Simulation summary

HSE06 ΔSCF on r2SCAN geometries run on monoclinic ZrO2 (space group P21/c, #14), defect pair of an O monovacancy and a Cl-for-O substitution (V_O–Cl_O), charge +3, on the O site with 3 Zr at 2.05 to 2.16 Å, atom: Zr with 5 O at 2.00 to 2.18 Å and 1 Cl at 2.51 Å, 2.4 Å from the defect (remark: such values missed their lab check, which had only other elements) finished: core-level Zr 3d binding-energy shift (relative to the perfect crystal) = 0.78 eV